We ran DD-PBE0 on HSE06 geometries on magnesium replacing hafnium neighboring silicon replacing hafnium (Mg_Hf–Si_Hf) in hafnium dioxide (HfO₂) (#29) (charge -1, spin 1/2, about C1 symmetry, nucleus: Hf with 7 O at 2.09 to 2.22 Å, 3.58 Å from the atom with the most spin) (remark: this charge is never the stable one; the electron may be partly the host's own; the isotropic part lacks core polarization) and found that its isotropic component of the ¹⁷⁷Hf hyperfine tensor is -7.48 MHz and its ¹⁷⁷Hf anisotropic hyperfine parameter b (A∥ = a + 2b) is 0.27 MHz.
When a Zn atom (bonded to 4 O; 3.40 Å from the defect) at an O vacancy holding one H (charge -1; as H on metal; the missing O was bonded to 3 In and 1 Zn; nearest metals In at 2.2 Å, In at 2.2 Å, Zn at 2.3 Å, In at 2.3 Å and In at 3.1 Å) in amorphous In-Zn oxide (In:Zn = 1:2) is calculated with HSE06 on r²SCAN geometries (remark: such values missed their lab check; a learned potential made the glass; it may ionize in a larger cell; metals trap two of the electrons, and in HSE06 such forms are almost never as stable as charge +1; the sign means little, as η is near 1), the ⁶⁷Zn quadrupole coupling constant (C_Q) is -16.7 MHz.